Calculated properties

Crystal & Symmetry & System & Method & Remark & Result \\
\hline
the gas-phase reaction Ga(MeCp)3 → Ga(MeCp)2 + MeCp & - & - & ωB97M(2)//PBE0-D3(BJ) & not checked against measurements & ΔH$_{diss}$(298 K) of the bond 251.3 kJ mol⁻¹ \\
amorphous InGaZnO_x (In/Ga/Zn molar ratio 10/1/1) & - & In atom (bonded to 5 O; 3.62 Å from the defect) at an O vacancy holding one H (charge -1; as H on metal; the missing O was bonded to 2 In and 1 Ga; nearest metals Ga at 2.0 Å, In at 2.7 Å, In at 3.0 Å, In at 3.1 Å and In at 3.4 Å) & HSE06 on r2SCAN geometries & such values missed their lab check, which had only other elements; a learned potential made the glass; it may ionize in a larger cell; metals trap two of the electrons, and in HSE06 such forms are almost never as stable as charge +1; includes a lasting rearrangement of the glass & ¹¹⁵In quadrupole coupling C_Q (eQV_zz/h) 165 MHz \\
Mo(CO)6 adsorbed on Ir(111), with a quarter layer of O in fcc hollows (2×2) & - & coverage 0.98 per nm², intact & rev-vdW-DF2 & not checked against measurements; partly dissociated, with a bond stretched by over 18%; at best metastable, as a reacted form is lower in r2SCAN+rVV10; a bond of the surface opens & adsorption energy, defined as E(adsorbate/surface) − E(surface) − E(free adsorbate) -1.44 eV \\
gaseous ScCl2 & - & name: scandium dichloride & binary-encounter-Bethe (BEB) theory on Hartree-Fock orbitals with an ωB97M-V threshold & not checked against measurements; Hartree-Fock's electronic state may differ from DFT's & total cross section for ionization by electron impact at 50 eV 10.0 Å²; total cross section for ionization by electron impact at 70 eV 10.3 Å²; total cross section for ionization by electron impact at 100 eV 9.88 Å²; total cross section for ionization by electron impact at 200 eV 7.67 Å²; total cross section for ionization by electron impact at 500 eV 4.43 Å²; total cross section for ionization by electron impact at 1000 eV 2.67 Å² \\
polar orthorhombic (Pca21) Hf0.5Zr0.5O2 with La on 6.25% of the cation sites and compensating vacancies on 1.56% of the O sites & - & (111) film at +2% biaxial strain, one quasi-random Hf15Zr15La2O63 cell, uniform polarization reversal through the tetragonal structure & r2SCAN+rVV10 & not checked against measurements; the tetragonal structure is distorted & polarization switching barrier 42.7 meV per formula unit; end-point energy difference of the switching path (final minus initial) at fixed dopant arrangement 33.9 meV per formula unit; P$_{s}$ = ΔP/2 along the c axis 41.8 μC cm⁻²; spontaneous polarization P$_{s}$ perpendicular to the film plane 23.8 μC cm⁻² \\
sinoite (disilicon dinitride oxide) & - & vacancy–vacancy complex (V$_{O}$–V$_{Si}$), charge 0, spin 1, about C1 symmetry, nucleus: N with 2 Si at 1.69 Å, with the most spin & HSE06 hybrid DFT & the ground state is unsure & spin-up minus spin-down p occupation in the atom's PAW sphere 0.504 electrons \\
4H-SiC & P63mc & vacancy of C, 4H polytype, charge -1, spin 1/2, on the quasi-cubic site of C, about Cs symmetry, nucleus: Si with 3 C at 1.88 to 1.93 Å, with the most spin, mean of 2 alike & DD-PBE0 on HSE06 geometries & the isotropic part lacks core polarization & A$_{iso}$(²⁹Si) -279 MHz; ²⁹Si anisotropic hyperfine parameter b (with A∥ = a + 2b) -27.6 MHz \\
magnesium-doped HfO$_{2}$ in the polar Pca2_1 phase, Mg on 3.12% of cation sites with compensating V_O on 1.56% of O sites & - & (111) epitaxial film, -3% biaxial strain, alloy modeled by one Hf$_{31}$MgO$_{63}$ SQS & GGA-PBEsol & not checked against measurements & tr(ε^S)/3 (static, relative) 21.1; static dielectric constant normal to the film at fixed strain 23.3; direction-averaged optical permittivity 5.08; κ along the long axis a (static, fixed strain) 18.5; strain-clamped static dielectric constant ε$_{bb}$ 22.0; static dielectric constant along the polar c axis at fixed strain 22.7 \\
the aqueous cleavage of the Si-Ge bond of Si(GeH3)(OH)2-GeH3 (a cluster model of SiGe) by water (helped by HF) & - & 3 further explicit waters, etchant at 1 mol/L, an alternative to the lowest path found, associative path & ωB97M-V/C-PCM//B3LYP-D4 & this method missed its lab check; ωB97M-V's barriers for Ge and SiGe are far above those from measured etch rates & effective activation Gibbs energy at 25 °C (maximum rise above the lowest preceding minimum, reactants included) 97.3 kJ mol⁻¹ \\
the gas-phase dissociation Al(OAc)3 → Al(OAc)2 + OAc & - & - & B2GP-PLYP-D3(BJ)//ωB97X-D3(BJ) & not checked against measurements & D_0 5.97 eV \\
GaN (gallium nitride) & - & vacancy-mediated boron diffusion on the gallium sublattice, path: the lowest for long-range travel, charge -3 & HSE06 hybrid DFT & not checked against measurements & activation energy for migration 2.14 eV \\
amorphous InGaZnO_x (In/Ga/Zn molar ratio 1/4/1) & - & In atom (bonded to 5 O; 2.70 Å from the defect) at interstitial H (charge -1; as H on metal; nearest metals Ga at 1.6 Å, Ga at 2.5 Å, In at 2.7 Å, Ga at 2.9 Å and Ga at 3.4 Å) & LAK on r2SCAN geometries & such values missed their lab check, which had only other elements; a learned potential made the glass; usually not the lowest form at this charge; the sign means little, as η is near 1 & ¹¹⁵In quadrupole coupling C_Q (eQV_zz/h) -276 MHz \\
W (110), bare & - & reaction PhSH → S* + C6H5* + H* (in which further bonds part too; PhSH = benzenethiol), 1.13 nm² supercell & r2SCAN+rVV10 & this method missed its lab check on barriers; a lower path may exist & activation barrier from the adsorbed state 0.48 eV; apparent barrier (transition state vs. separated reactants) -3.42 eV \\
one Sr atom on free-standing pristine monolayer 1H-WS2 & - & where it lands & r2SCAN+rVV10 & this method missed its lab check & perpendicular distance from the mid-plane of the sheet 3.84 angstrom \\
ferroelectric o-phase (Pca21) Hf$_{0.5}$Zr$_{0.5}$O$_{2}$ (111) layer between two grounded Ru (0001) contacts & - & 6 cation planes thick, ordered alloy, hcp Ru strained to fit the film, abrupt single-domain model, polarization counted from cubic fluorite, with 1/2 O added and 1/2 H added for each outermost cation at its top interface & TASK on r2SCAN+rVV10 geometries & not checked against measurements & shift in the average of the top and bottom electron barriers on switching the polarization from down to up 0.11 eV \\
NH$_{3}$* + Br* -> NH$_{2}$* + HBr* on Mo (321) & - & - & RPBE//rev-vdW-DF2 & not checked against measurements & ΔE$_{rxn}$ (species adsorbed separately) 1.54 eV \\
wurtzite Al0.75Sc0.25N with Y on 8.33% of the cation sites & - & (0001) film at +2% biaxial strain, one quasi-random Al32Sc12Y4N48 cell, single domain & DFT-LDA & the same calculation in r2SCAN+rVV10 missed its lab check & d$_{33}$,f along the film normal 19.62 pm/V \\
wurtzite Zn0.67Mg0.33O with Zr on 4.17% of the cation sites and compensating vacancies on 4.17% of the cation sites & - & stress-free, one quasi-random Zn28Mg16Zr2O48 cell, single domain & r2SCAN meta-GGA & not checked against measurements & stress-form piezoelectric constant (e33) 1.59 C m⁻²; stress-form piezoelectric constant (e31) -0.47 C m⁻²; stress-form piezoelectric constant (e15) -0.36 C m⁻²; thin-film piezoelectric stress constant e31,f (clamped) -1.64 C m⁻² \\
transition state of the gas-phase protolysis ScCp3 + HCOOH → Sc(HCOO)Cp2 + CpH & - & reaction path with 2S+1 = 1 & ωB97X-D3(BJ) & - & magnitude of ν$_{imag}$ 1226 1/cm; net Hirshfeld charge on the first reactant moiety 0.01 e \\
amorphous Ta$_{2}$O$_{5}$ film surface with an areal OH density of 4.7/nm² & - & reaction O-[C5H13O2Si]* + Hf(NMe2)4 → O-Hf(NMe2)3* + [C5H13O2Si]NMe2 (Hf(NMe2)4 = tetrakis(dimethylamido)hafnium) at a full inhibitor layer of trimethoxy(propyl)silane (bound by Si(nPr)(OMe)3 + H* → SiC5H13O2* + CH4O; 1.6 per nm²), less one molecule per cell,, 1.27 nm² supercell & r2SCAN+rVV10 & not checked against measurements; from a constrained structure, not a true saddle; one patch of a glass that a learned potential made; other bonds change too; the slab has a lower form & apparent barrier (transition state vs. separated reactants) 0.33 eV \\
the aqueous cleavage of the Ge-O bond of Ge(OH)3-OSi(OH)3 (a cluster model of SiGe's oxide) by acid hydrolysis with H3O⁺ & - & 3 further explicit waters, etchant at 1 mol/L, associative path & r2SCAN-D4/SMD//B3LYP-D4 & this method missed its lab check; probably too high, as the hydronium must stay beside the bond & effective activation Gibbs energy at 25 °C (maximum rise above the lowest preceding minimum, reactants included) 56.8 kJ mol⁻¹; log10 k (Eyring, per bond, k in s⁻¹, 25 °C, 1 M etchant) 2.8 \\
nickel-doped HfO$_{2}$ in the polar Pca2_1 phase, Ni on 6.25% of cation sites with compensating V_O on 3.12% of O sites & - & unstressed, one Hf$_{30}$Ni$_{2}$O$_{62}$ SQS, uniform polarization inversion, polar → tetragonal → reversed polar & HSE06 on r2SCAN+rVV10 geometries & not checked against measurements; the tetragonal structure is distorted & polarization switching barrier 58.0 meV per formula unit \\
quartz (silica) & P3$_{2}$21, trigonal & carbon–fluorine complex (C$_{Si}$–F$_{O}$), charge state 0, total spin 1/2, approximate point group C1 & HSE06 hybrid DFT & - & total carbon spin population 0.67 electrons; total fluorine spin population 0.00 electrons; total oxygen spin population 0.31 electrons; total silicon spin population 0.02 electrons \\
Sr- and O-deficient SrTiO$_{3}$ perovskite (1 V_Sr and 1 V_O in 8 formula units) & - & lowest-energy config. found, zero-stress cell, s.g. Cm, pc axes a ≤ b ≤ c, monodomain, const. strain, 0 K & r2SCAN+rVV10 with PBEsol's Born charges and ε∞ & this method missed its lab check; functionals disagree on whether it's polar; the cell is polar, so this may be a frozen ferroelectric's response; omits the quantum motion that keeps real SrTiO3 non-polar & min. principal dielectric constant (static) 72.7; second-largest eigenvalue of the total (electronic + ionic) dielectric tensor 102; maximum static dielectric eigenvalue ε$_{max}$ 207 \\